Computed values

With transition-state theory on r2SCAN+rVV10 (no better than guessing on published processes), we obtain for the initial uptake of GeCl4 with no inhibitor on clean p(2×2)-reconstructed Ge(100) surface with asymmetric dimers compared with amorphous SiO2 bearing 4.1 OH groups per nm² (precursor at 10 Pa) (remark: this method missed its lab check on sticking probabilities; first steps on ideal surfaces, not a film's selectivity; one patch of a glass that a learned potential made; the reference surface relaxed to a lower form; the slab has a lower form; this approach missed its lab check on selectivity; uptake on SiO2 may be too high) a log10[r_uptake(bare Ge)/r_uptake(SiO2)] at 400 °C of 4.9, a log10[r_uptake(bare Ge)/r_uptake(SiO2)] at 500 °C of 4.3 and a log10[r_uptake(bare Ge)/r_uptake(SiO2)] at 600 °C of 3.9.